Simulation summary

Calculations on a surface Si atom (bonded to Cl and 2 Si, and to B of the adsorbate; 1.8 Å below the adsorbate-free surface's top heavy atom) beside reacted BH3 (inserted into a surface Si-Si bond) on Si(100)-(2×1) with the dangling bond of every dimer atom saturated by one Cl (coverage 0.85 per nm²) with r2SCAN+rVV10 (remark: other products may be lower) yield a length of the Si–Cl bond of 2.04 angstrom, a Si–Si bond length of 2.36 angstrom and a d(Si–B_ads) of 2.07 angstrom.
Calculations on an O vacancy holding one H in amorphous In-Ga-Mg oxide (In:Ga:Mg = 1:1:1) with DFT (r2SCAN) (remark: a learned potential made the glass; not checked against measurements) yield a σ_sites of the minimum single-hop barrier for H moving from a metal to a hydroxyl, q = +1 of 0.26 eV and a SD over sites of the lowest one-hop barrier, H moving among the metal atoms, q = +1 of 0.68 eV.
Calculations on Si₂Cl₆(ad) → SiCl₂SiCl₃(ad) + Cl(ad) on Ni-terminated δ-Ni₂Si(100) (axis lengths b < a < c) with Ni precoverage 22.9 nm⁻² (1.05 nm² cell) with RPBE//rev-vdW-DF2 (remark: the saddle is mainly another motion than the bond's breaking; the clean surface's value is doubtful) yield a change in apparent activation energy relative to the clean surface, both measured from the gas phase of -0.09 eV.
Calculations on an In atom (bonded to 5 O at 2.10 to 2.24 Å) in amorphous oxide of In and Ga in the atomic ratio 3:1 (defect-free, quenched sample 7) with r2SCAN with semicore states (remark: such values missed their lab check, which had only other elements; a learned potential made the glass; the sign means little, as η is near 1) yield a ¹¹⁵In quadrupolar coupling constant C_Q of -265 MHz.
Calculations on the gas-phase dissociative electron attachment e⁻ + Nb(O)HEt2 → NbHEt2⁻ (rearranged) + O with r2SCAN-D4//ωB97X-D3(BJ) (remark: not checked against measurements) yield a 0 K thermochemical limit for the reaction of 7.31 eV.
With LC-ωPBE-D3(BJ)/SMD//B3LYP-D4, we obtain for the cleavage of the Ti–O bond by HF in water for the Ti(OH)₃-OTi(OH)₃ cluster model of TiO₂ (2 further explicit waters, etchant at 1 mol/L, a path on which the metal first binds the new group) (remark: this method missed its lab check; the metal has fewer neighbors than in many solids, so may react far more easily than its film; the metal may hold too few waters; ωB97M-V's barriers on metals are below measured ones; forms with a further bridge, which can be much lower, were left out) a largest free energy barrier at 25 °C measured from the reactants or any preceding minimum of 46.1 kJ mol⁻¹ and a log10 of the per-bond transition state theory rate in s⁻¹ at 25 °C in 1 M etchant of 4.7.
Calculations on Na in an interstitial position in wurtzite OZn (space group P6₃mc) (charge +1, no free-carrier scattering, 1e20 defects/cm³, averaged over directions) with r2SCAN + T-matrix and Boltzmann transport (remark: this method missed its lab check on dopants that give free carriers; the defect's scattering is probably a little low) yield a relative reduction in κ_ph (300 K) of 30 % and an increase in thermal resistivity at room temperature of 9.0 m K/kW.
With HSE06 on r2SCAN geometries, we obtain for an In atom (neighbours O at 2.02, 2.10, 2.11, 2.12 and 2.33 Å; nearest metal In at 3.09 Å; 4.46 Å from the defect) at an O vacancy (charge +1; the missing O was bonded to 3 In; nearest metals In at 2.2 Å, In at 2.3 Å, In at 2.8 Å, Zn at 3.6 Å and In at 3.7 Å) in a-In–Ga–Zn–O with cation ratio In:Ga:Zn = 10:1:1 (remark: not checked against measurements; a learned potential made the glass; it may ionize in a larger cell; this method's Ga and In couplings were 30 to 70% too small in two measured radicals; the isotropic part lacks core polarization; this form is never the stable one in HSE06) an isotropic hyperfine interaction with the indium-115 nucleus of 82.1 MHz, a principal hyperfine parameter A_ii of ¹¹⁵In (smallest in magnitude) of 77.8 MHz, an intermediate-magnitude principal value of the ¹¹⁵In hyperfine tensor of 78.2 MHz and a ¹¹⁵In hyperfine coupling tensor principal component (largest in magnitude) of 90.2 MHz.
With B3LYP-D4/C-PCM, we obtain for the fifth intermediate in the aqueous cleavage of the Si-N bond of Si(OSiH3)(NH2)2-NHSiH3 (a cluster model of silicon oxynitride) by two HF (3 further explicit waters, etchant at 1 mol/L, its parts already together, associative path; at this point: adduct) a Si–N distance to the leaving group of 1.968 angstrom, an interatomic distance between Si and F in the new bond of 1.719 angstrom and a new bond–leaving group bond angle of 87 °.
With hybrid DFT (HSE06), we obtain for W substituting for Ga, with H added, near the a-SiO₂/a-InGaZnO₄ interface (0.3 Å into the amorphous InGaZnO4 from interface 1) (remark: one site in one model; the passivant doesn't stay bonded at the defect; its depth differs with its charge; not checked against measurements) an E_bind of H (isolated-atom reference, positive = stable against loss of the atom), same charge +3 with and without the atom of 3.64 eV, an E_bind of H (isolated-atom reference, positive = stable against loss of the atom), same charge +2 with and without the atom of 3.31 eV and a hydrogen binding energy (positive when bound, relative to the free atom) for E_F at the bottom of the conduction band of amorphous InGaZnO₄ of 3.21 eV.
With r2SCAN molecular dynamics, we obtain for a struck Ga lattice atom in GaP (space group F4̄3m) (bonded to 4 P, 144-atom cell at 0 K, kicked along [-1 -0.72 0.65], 11° from pointing at a bonded neighbour, on a line that passes 0.5 Å from the P atom 2.3 Å ahead, one trajectory after a recoil of 17.2 eV) a distance between the recoiling atom and its original site 650.77 fs into the recoil of 0.56 angstrom.
Calculations on N₂O* on Ru(0001) bearing 3.1 pre-adsorbed N,N′-dimethylacetamidinate (Me-amd) ligands per nm² (1.59 nm² cell, Me-amd: N,N'-dimethylacetamidinate) with rev-vdW-DF2 yield a q_Bader(ads) of -1.31 e, an adsorbate-induced work function change of 0.09 eV and a highest harmonic wavenumber of the adsorbate of 955 cm⁻¹.
Calculations on the aqueous cleavage of the Zr-O bond of Zr(OH)3-OZr(OH)3 (a cluster model of ZrO2) by H3PO4 (no further explicit waters, etchant at 1 mol/L, a path on which the metal first binds the new group) with LC-ωPBE-D3(BJ)/SMD//B3LYP-D4 (remark: this method missed its lab check; the change with temperature is unreliable; the metal has fewer neighbors than in many solids, so may react far more easily than its film; the metal may hold too few waters; ωB97M-V's barriers on metals are below measured ones; forms with a further bridge, which can be much lower, were left out) yield a log10 of the per-bond transition state theory rate in s⁻¹ at 80 °C in 1 M etchant of 4.7 and a log10 of the per-bond transition state theory rate in s⁻¹ at 160 °C in 1 M etchant of 6.2.
Calculations on one Cl atom replacing one O atom in amorphous In-Zn oxide (In:Zn atomic ratio 1:2) (mean over sites) with HISS (remark: a learned potential made the glass; not checked against measurements; some of its traps are shallow in r2SCAN, and may ionise in a larger cell) yield a transition level (−/+) below E_c of -0.57 eV.
Calculations on Hf-site Sr in ordered Hf₀.₅Zr₀.₅O₂ (space group Cmmm) (with the pure elements as reservoirs) with hybrid DFT (HSE06) (remark: a hybrid suits this metal reservoir poorly; not checked against measurements) yield a midgap formation energy of 4.43 eV, a stable charge state q at midgap E_F of -2 e, a ΔE_f(q = +1) with the Fermi energy at the VBM of 7.75 eV and a ΔE_f(q = -2) with the Fermi energy at the VBM of 9.79 eV.
Calculations on Pd migration by the interstitial mechanism in TiSi (space group Pnma) (axes b < c < a) with DFT (r2SCAN) yield a net Bader charge of the Pd atom in the transition state of -1.34 e, a μ(Pd) at the transition state of 0 μ_B, a defect relaxation volume in the saddle-point configuration of 24.9 Å^3, a minimum Pd-Ti distance at the transition state of 2.20 angstrom and a minimum Pd-Si distance at the transition state of 2.24 angstrom.
With DFT (r2SCAN), we obtain for Co diffusion by exchange with a vacancy in AlRh (space group Pm3̄m) (on Rh's site, paired with a vacancy of Rh) (remark: not checked against measurements) an E_b(solute–vacancy), with E_b > 0 for attraction of -0.02 eV.
Calculations on the reaction AsH2* → AsH* + H* (decomposition of an adsorbed fragment; the group's H moves to a surface As atom that is three or more bonds from its site) at two bonded surface atoms (Al-AsH2 and As-H) on otherwise bare AlAs(110) (1.36 nm² cell) with rev-vdW-DF2//r2SCAN+rVV10 (remark: r2SCAN+rVV10 missed its lab check on barriers; a lower path may exist) yield an activation energy E_a of 1.33 eV and a backward reaction barrier of 0.45 eV.
Calculations on one P atom on free-standing monolayer h-BN with a four-atom hole (one N and its three neighbours) whose 6 rim atoms are replaced by O with rev-vdW-DF2 on r2SCAN+rVV10 geometries (remark: r2SCAN+rVV10 missed the one such barrier measured; the atom probably desorbs more easily than it passes; assumes that the spin changes freely; partly strain, at r2SCAN+rVV10's lattice constant) yield a penetration barrier through the sheet from the landing site of 1.82 eV.
Calculations on the reaction Rh(C2H4)2(acac)* → Rh(C2H4)(acac)* + C2H4* on Rh(211) precovered with 7.3 CO per nm² (1.78 nm² cell, acac: acetylacetonate) with rev-vdW-DF2 (remark: this method missed its lab check on clean surfaces' barriers; the barrier may be far too high, as the path may not begin at the reactant's lowest pose; a lower path may have been missed; DFT didn't follow the whole path) yield a reaction barrier measured from the adsorbed reactant of 1.19 eV and a transition-state energy referenced to the vapor-phase reactant of -0.41 eV.
With DFT (LDA), we obtain for a 2D SnSiSeTe sheet with the SnS prototype structure, Si and Se on the upper face and Sn and Te on the lower face (uniform polarization reversal at fixed lattice) (remark: not checked against measurements; the gap closes away from the polar form, so it's sensitive to the k-mesh) a FE switching barrier height of 213.24 meV per 4-atom cell.
Calculations on the reaction HCl(g) → HCl(surface, split or whole) on hydroxylated monoclinic ZrO₂ (1̄11) surface with 4.5 bridging OH/nm², after uptake of 3.0 HCl/nm² (1.33 nm² cell) with r2SCAN+rVV10 (remark: not checked against measurements; a rebuilt layer, which a real surface needn't reach) yield an integral reaction energy at this coverage, averaged from zero coverage of -1.78 eV and a coverage-averaged reaction energy, 1.5 nm⁻² → this coverage of -1.73 eV.
Calculations on Al on La's site next to Zr on La's site in hexagonal La2O3 (space group P-3m1) (charge -1, C1 symmetry, local vibrational mode: the 2nd highest of 4 found about its light atoms) with RPBE at r2SCAN's lattice (remark: its lab check passed, but had no case like this) yield a harmonic vibrational wavenumber of 665 cm⁻¹.
Calculations on Ga on Si's site next to vanadium (V, which isn't a vacancy) on Si's site in 4H-SiC (space group P63mc) (in its lowest form at each charge) with DFT (r2SCAN) (remark: the pair may not be bound; not checked against measurements) yield a P_min (q = -2, E_F at VBM), lowest principal value of the elastic dipole tensor P_ij (P > 0 for expansion) of 13.8 eV, an intermediate principal value of the force dipole tensor (elastic dipole, positive for dilation of the crystal) in the -2 charge state, E_F at the valence band top of 14.2 eV and a largest elastic dipole eigenvalue at charge -2, Fermi energy at the valence-band maximum (positive if the lattice expands) of 17.2 eV.
Calculations on the bound H–vacancy pair, with the vacancy on the Si site, in C₂SiTi₃ (space group P6₃/mmc) (H next to 3 Ti) with DFT (r2SCAN) yield a partial charge on hydrogen from Bader analysis of -0.60 e and a QTAIM atomic basin volume of H of 7.4 Å^3.
Calculations on the complex formed by Al-site Ga and O-site N in theta-Al₂O₃ (space group C2/m) (charge 0, spin 1/2, on the Al site with 4 O at a mean 1.77 Å and the O site with 3 Al at a mean 1.79 Å, about C1 symmetry, nucleus: Al with 5 O at 1.88 to 2.02 Å and 1 N at 1.90 Å, 1.9 Å from the atom with the most spin) with PBEsol on HSE06 geometries (remark: the isotropic part lacks core polarization) yield an isotropic hyperfine parameter a for ²⁷Al of -26.5 MHz and a ²⁷Al dipolar hyperfine coupling b (A_∥ = a_iso + 2b) of 0.83 MHz.
Calculations on an ordered monolayer of the thiol C11H25NS (R-SH → RS* + H*, R = 11-aminoundecyl, H* on a surface anion) on bare monoclinic HfO2(001) (2.53 molecules per nm², 2 per cell) with optB88-vdW on rev-vdW-DF2 geometries (remark: not checked against measurements; the surface may rebuild to a lower form) yield an energy change per molecule on reaction of the gas with the uncoated surface (negative if energy is released) of -2.75 eV.
With r2SCAN ΔSCF, we obtain for Sb on Ge's site next to Si on Ge's site in rutile GeO2 (space group P42/mnm) (charge +1, atom: Sb with 6 O at 1.95 to 1.96 Å, part of the defect) (remark: such values missed their lab check, which had only other elements) a Sb 3d BE shift referenced to the antimony-on-germanium defect with charge +1 of 0.02 eV, an initial-state contribution to the Sb 3d core-level shift relative to substitutional Sb on the Ge site in charge state +1 of 0.02 eV and a final-state contribution to the Sb 3d core-level shift relative to Sb on the Ge site in charge state +1 of 0.00 eV.
With DD-RSH-CAM, we obtain for Ru in an interstitial position in galena (PbS) (remark: a lower state may be missing; spin-orbit coupling matters here, and is left out; less sure for a partly filled d or f shell; a charge may not be stable; this method missed its lab check) a triple donor level (2+/3+) above E_v of 0.06 eV, a triple donor level (2+/3+) below E_c of 0.52 eV, a double donor level (+/2+) above E_v of 0.27 eV, a double donor level (+/2+) below E_c of 0.31 eV, a donor level (0/+) above E_v of 0.37 eV and a donor level (0/+) below E_c of 0.21 eV.
Calculations on an O atom (bonded to 1 Ga and 2 Zn; 3.85 Å from the defect) at interstitial H (charge +1; as a hydroxyl; nearest metals Ga at 2.4 Å, Zn at 2.6 Å, Ga at 3.2 Å, Zn at 3.4 Å and Zn at 3.6 Å) in amorphous oxide of Ga and Zn in the atomic ratio 1:1 with LAK on r2SCAN geometries (remark: such values missed their lab check; a learned potential made the glass; includes a lasting rearrangement of the glass) yield a C_Q (e²qQ/h) of ¹⁷O of 4.56 MHz.
With r2SCAN-D4/SMD//B3LYP-D4, we obtain for the aqueous cleavage of the In-N bond of In(NH2)2(NH3)-NHIn(NH2)2(NH3) (a cluster model of InN) by HF (3 further explicit waters, etchant at 1 mol/L, a path on which the metal first binds the new group) (remark: this method missed its lab check; the change with temperature is unreliable; the metal has fewer neighbors than in many solids, so may react far more easily than its film; the metal may hold too few waters; ωB97M-V's barriers on metals are below measured ones; forms with a further bridge, which can be much lower, were left out) a log10 of the per-bond transition state theory rate in s⁻¹ at 80 °C in 1 M etchant of 4.8.
Calculations on zinc-doped cubic BN (space group F-43m), 6.25% B-site substitution, 5.3×10²¹ cm⁻³ (periodic array of neutral dopants, at the undoped r2SCAN lattice, no spin-orbit coupling) with DFT (r2SCAN) (remark: not checked against measurements; its carriers are neither clearly free nor bound; the valence band edge is ill-defined) yield a calculated in-gap impurity band centroid above the valence band edge of 0.14 eV, a calculated bottom of the impurity band in the band gap, measured from the valence band maximum of -0.21 eV, a calculated top of the impurity band in the band gap, measured from the valence band maximum of 0.51 eV, an in-gap impurity band (IB) occupancy of 60 %, a percentage zinc character of the dopant-induced band in the gap of 18 % and a weight of the in-gap impurity band on the neighbors of Zn of 41 %.